- titanium disilicide (Cmcm, orthorhombic), vacancy-mediated migration of Rh, on Ti's site, paired with a vacancy of Ti, axes a < c < b, rich limits set by the pure elements or spontaneous vacancies, ignoring other compounds: PBEsol on r²SCAN geometries (remark: the same calculation in r2SCAN missed its lab check; diffusion in real samples may be far faster) activation energy of diffusion with equilibrium vacancies, Ti-rich 7.11 eV, activation energy of diffusion with equilibrium vacancies, Si-rich 5.10 eV